DFT results

crystal; symmetry; case; functional; remark; result
ferroelectric orthorhombic hafnia; -; Y_Hf–H_i center, in its lowest form at each charge; DD-r2SCAN; not checked against measurements; "relaxation volume (charge -2, Fermi level at the valence band top) 10.0 Å³; relaxation volume (charge -2, Fermi level at the conduction band bottom) 6.4 Å³; slope of the formation energy with tensile biaxial strain in the (001) plane (charge -2, Fermi level at the valence band top) -109 meV/%; slope of the formation energy with tensile strain under uniaxial stress along [100] (charge -2, Fermi level at the valence band top) 14 meV/%"
third activated complex of the reaction in which an aqueous HF2⁻ ion breaks the zirconium–oxygen bond of the ZrO2 model compound Zr(OH)F2-OZr(OH)3; -; "3 further explicit waters, etchant at 1 mol/L, a path on which the metal first binds the new group; at this point: Zr-O breaks"; ωB97M-V/SMD//B3LYP-D4; -; "Zr-O Wiberg bond order (bond to the leaving group) 0.10; intrinsic atomic orbital charge on the central Zr 1.86 e; intrinsic atomic orbital charge on the leaving O -0.86 e"
RuCl2(CO)3* → RuCl2(CO)2* + CO* on H-precovered, Al-terminated RuAl(100) (13.0 H/nm²); -; 1.07 nm² cell; RPBE//rev-vdW-DF2; "the layer rearranges into a higher form than its reference, and a lower one may exist; it may split as it lands; the barrier may be too high, as the path starts above the reactants' lowest state"; activation barrier from the adsorbed reactant 0.71 eV
HCl-mediated splitting of the In–O bond in the In(OH)2(H2O)-OSi(OH)3 cluster model of indium silicate in aqueous media; -; 3 further explicit waters, etchant at 1 mol/L, its parts already together, a path on which the metal first binds the new group; r2SCAN-D4/SMD//B3LYP-D4; "this method missed its lab check; includes the metal's uptake of water; the metal may hold too few waters; forms with a further bridge, which can be much lower, were left out"; Gibbs energy of the product complex relative to the separated reactants (25 °C) -82.7 kJ/mol
amorphous indium-zinc oxide (5:1 In:Zn); -; "O atom (of a hydroxyl; neighbours In at 2.22 Å (which has 6 O), In at 2.29 Å (5 O), In at 2.40 Å (6 O); H at 0.972 Å; 0.97 Å from the defect) at interstitial H (charge -1; as a hydroxyl; nearest metals Zn at 2.6 Å, In at 2.6 Å, In at 2.7 Å, In at 2.8 Å and In at 2.8 Å)"; HSE06 ΔSCF on r2SCAN geometries; "a learned potential made the glass; it may ionize in a larger cell; metals trap two of the electrons, and in HSE06 such forms are almost never as stable as charge +1; includes a lasting rearrangement of the glass; without the cell's charged background, about 0.2 eV higher per unit of positive charge"; core-level O 1s binding-energy shift (relative to its element's mean in the defect-free film) 1.27 eV
wurtzite AlN alloyed with Mg and Ti at 8.33% and 8.33% of the cation sites, respectively; -; (0001) film at +1% biaxial strain, one quasi-random Al40Mg4Ti4N48 cell, uniform polarization reversal through the layered hexagonal structure; r2SCAN+rVV10; not checked against measurements; "switching barrier 248.3 meV per formula unit; energy of the reversed state relative to the start, with the dopants left in place 5.6 meV per formula unit; spontaneous polarization (half the charge switched along c) 123.8 μC/cm²"
Co diffusion along the coincidence interface of Cu(111) with Al-terminated α-Al2O3(0001); -; matched at 13:4 surface cells, rotated by 13.9°, Al2O3 strained by -4.2% and -4.2%; r2SCAN meta-GGA; "this method missed its lab check; an idealized interface; the cell's two interfaces act on each other across the thin layer"; "energy of the substitutional Co above the most stable state of Co there 0.00 eV; energy of the Co interstitial or interstitialcy above the most stable state of Co there 0.57 eV"
HZO (HfZrO4); Pc, monoclinic; Mg_Hf–V_O center, on the O site with 2 Hf + 1 Zr neighbours at a mean 2.11 Å, net spin 0 μB at charge 0 and 1 μB at charge -1; HISS; -; "mass-weighted displacement ΔQ between the charge states (0/-1) 2.95 amu^½ Å; largest displacement of an atom between the charge states (0/-1) 0.24 Å"
MoF5 on N(CH3)2-covered, Si-terminated Mo3Si(110) (N(CH3)2 coverage 3.0 nm⁻²); -; 1.35 nm² cell; rev-vdW-DF2; the layer rearranges into a higher form than its reference, and a lower one may exist; "net Bader charge on the adsorbate -1.97 e; work function change on adsorption 1.00 eV; highest harmonic wavenumber of the adsorbate 571 cm-1"
an extra La atom in amorphous W39Si23N38; -; relaxed from the largest voids, mean over sites; PBEsol on r2SCAN geometries; "the same calculation in r2SCAN missed its lab check; a learned potential made the glass; the glass settled further at some sites; some hops end in hardly any well; single hops understate the barrier to diffusion"; barrier of the easiest single hop 3.65 eV
gallium arsenide (GaAs); -; S_As–Zn_Ga center, charge 0, C3v symmetry, atom: the defect's S, with 3 Ga and 1 Zn as neighbours; r2SCAN meta-GGA; -; "single-atom (Einstein) wavenumber (stiffest axis, with all other atoms held) 250 cm-1; single-atom (Einstein) wavenumber (middle axis, with all other atoms held) 250 cm-1; single-atom (Einstein) wavenumber (softest axis, with all other atoms held) 231 cm-1; single-atom (Einstein) wavenumber (stiffest axis, with all other atoms held, 64-site cell, one k-point) 249 cm-1"
bixbyite indium(III) oxide; Ia-3, cubic; point defect N_O, charge +2, spin 1/2, about C1 symmetry, nucleus: O with 4 In at 2.16 to 2.23 Å, 2.71 Å from the atom with the most spin; HSE06 hybrid DFT; -; net p spin on the atom (in its PAW sphere) 0.038 electrons
amorphous InGaZnO4; -; "In atom (bonded to 5 O; 3.92 Å from the defect) at an O vacancy holding one H (charge -1; as H on metal; the missing O was bonded to 1 In and 2 Ga; nearest metals Ga at 1.7 Å, Ga at 1.8 Å, In at 2.4 Å, Zn at 2.8 Å and Zn at 3.2 Å)"; r2SCAN meta-GGA; "not checked against measurements; a learned potential made the glass; metals trap two of the electrons, and in HSE06 such forms are almost never as stable as charge +1; without the cell's charged background, about 0.2 eV higher per unit of positive charge; with the core hole its sign may differ"; "initial-state In 1s binding-energy shift (relative to its element's mean in the defect-free film) -0.14 eV; initial-state In 1s binding-energy shift (relative to the same atom without the defect) -0.21 eV"
cobalt disilicide (CoSi2); Fm-3m, cubic; Nb_i–V_Co center, in a hole beside the vacant site; r2SCAN + defect scattering theory; not checked against measurements; residual resistivity in the dilute limit 20.1 μΩ cm per at.%
B at an Ti site in a-Ru50Ti50; -; mean over sites; RPBE on r2SCAN geometries; "not checked against measurements; a learned potential made the glass; only 1 site gave a value; sites were chosen for an easy hop of the host's atom"; "binding energy to a neighbouring Ti vacancy (positive if they attract) 0.60 eV; barrier to hop into a neighbouring Ti vacancy 0.29 eV"
sapphire (aluminum oxide); -; Mg_Al–Cu_i center, charge +1, spin 1/2, about C1 symmetry, nucleus: O with 3 Al at 1.86 to 2.04 Å, 1 Cu at 1.95 Å and 1 Mg at 2.08 Å, 1.95 Å from the atom with the most spin; r2SCAN on HSE06 geometries; -; "quadrupole coupling eQVzz/h of ¹⁷O -2.00 MHz; net spin on the atom (in its Voronoi cell) 0.084 electrons"
In-Ga-Zn oxide (amorphous, 2:3:1 metal atomic ratio); -; "Ga atom (bonded to 4 O; 3.51 Å from the defect) at interstitial H (charge +1; as a hydroxyl; nearest metals In at 2.5 Å, In at 2.6 Å, In at 2.8 Å, In at 2.9 Å and Ga at 3.1 Å)"; LAK on r2SCAN geometries; "such values missed their lab check; a learned potential made the glass"; quadrupole coupling C_Q of ⁷¹Ga 11.7 MHz
germanium atom replacing rhodium at the Σ3 [1-10](111) symmetric tilt grain boundary in RhAl of CsCl type; -; one solute atom per 0.61 nm²; RPBE; "not checked against measurements; the fracture surfaces are metastable"; Rice-Wang change in the work of separation per solute atom (negative if embrittling) (solute at its most stable site on either fracture surface) -1.48 eV
(11-21) symmetric tilt grain boundary about [1-100] in h.c.p. Ru; -; pulled along its normal at 0 K with the lateral lattice held, 40-site bicrystal 4.7 Å across at its narrowest with boundaries 13 Å apart, 450 eV cutoff; r2SCAN meta-GGA; -; "mean lateral stress (at the highest normal stress, tension positive) 16.1 GPa; shear stress on the boundary plane (at the highest normal stress) 0.0 GPa"
Mo(110), with half a layer of O in threefold hollows (2×1); -; "C atom (in C4H10N; bonded to 3 H and C; C-C 1.51 Å) of reacted Hf(NEt2)4 (split into C12H30HfN3 (on O) and C4H10N (on Mo)), coverage 0.55 per nm²"; r2SCAN ΔSCF on r2SCAN+rVV10 geometries; "not checked against measurements; other products may be lower"; "core-level C 1s binding-energy shift (relative to C bonded to 3 H and C in gaseous Hf(NEt2)4, after adding the adsorbate-free surface's work function) -0.42 eV; initial-state part of the C 1s shift (relative to C bonded to 3 H and C in gaseous Hf(NEt2)4, after adding the adsorbate-free surface's work function) 1.85 eV; final-state (screening) part of the C 1s shift (relative to C bonded to 3 H and C in gaseous Hf(NEt2)4, after adding the adsorbate-free surface's work function) -2.27 eV"
hexagonal lanthana; P-3m1, trigonal; point defect C_O, net spin 1 μB at charge -1 and 0 μB at charge -2; r2SCAN meta-GGA; -; "mass-weighted displacement ΔQ between the charge states (-1/-2) 2.06 amu^½ Å; largest displacement of an atom between the charge states (-1/-2) 0.06 Å"
a 6-atom Mg cluster on Si(100)-(2×1), with one H on each dimer atom; -; lowest form found, unreacted with the surface; rev-vdW-DF2; "the same calculation in r2SCAN+rVV10 missed its lab check; a larger cell may hold a lower, longer shape; rests on an intact structure that is metastable against reacting with the surface"; "energy per atom relative to the bulk metal 0.89 eV; binding energy per atom against free atoms (positive if bound) 0.48 eV"
third intermediate in the aqueous cleavage of the Si-Si bond of SiF3-Si(OH)3 (a cluster model of silicon) by F⁻; -; "3 further explicit waters, etchant at 1 mol/L, associative path; at this point: with the bond broken and a new group on the center"; B3LYP-D4/C-PCM; -; "Si-Si distance (bond to the leaving group) 4.794 Å; Si-O distance (new bond) 1.670 Å; angle between the new bond and the bond to the leaving group 52 degrees"
gaseous BMe2(CH2SiMe3); -; name: dimethyl(trimethylsilylmethyl)borane; ωB97M-V//ωB97X-D3(BJ); -; "vertical ionization energy 9.88 eV; adiabatic ionization energy 8.96 eV"